Calculated properties

[r²SCAN] 4H-SiC (P63mc) with Ga on 6.25% of the C sites (3.0×10²¹ cm⁻³), periodic array of neutral dopants, site beside 4 Si (hexagonal), at the undoped r2SCAN lattice, site symmetry 3m, no spin-orbit coupling (remark: not checked against measurements; another form is close in energy, and other methods may prefer it; one dopant per cell can't show mixed charge states): number of mobile carriers per dopant in the bands of the host = 0.00
[TASK on r2SCAN geometries] SiGe (space group F-43m) doped with Sn to 1.5×10²¹ cm⁻³ (6.25% substitution of Ge), ordered alloy, periodic dopants in charge state q = 0, undoped lattice parameters from r2SCAN, w/o SOC (remark: not checked against measurements): number of mobile carriers per dopant in the bands of the host = 0.00
[LAK on r2SCAN geometries] 1.85 at.% Si-substituted Ge (Fd-3m, impurity density 8.1×10²⁰ cm⁻³), periodically repeated neutral dopants, lattice constants fixed at the undoped r2SCAN values, no SOC, L-point conduction band edge (remark: not checked against measurements): number of mobile carriers per dopant in the bands of the host = 0.00
[r²SCAN] 4H-SiC (P63mc) with Sn on 2.78% of the Si sites (1.3×10²¹ cm⁻³), periodic array of neutral dopants, site beside 4 C (hexagonal), at the undoped r2SCAN lattice, site symmetry 3m, no spin-orbit coupling (remark: not checked against measurements; another form is close in energy, and other methods may prefer it): number of mobile carriers per dopant in the bands of the host = 0.00
[TASK on r2SCAN geometries] Si3Ge (P-4m2) with N on 4.17% of the Si sites (1.5×10²¹ cm⁻³), ordered alloy, periodic array of neutral dopants, site beside 4 Si, at the undoped r2SCAN lattice, site symmetry m, no spin-orbit coupling (remark: not checked against measurements; another form is close in energy, and other methods may prefer it; one dopant per cell can't show mixed charge states): number of mobile carriers per dopant in the bands of the host = 0.00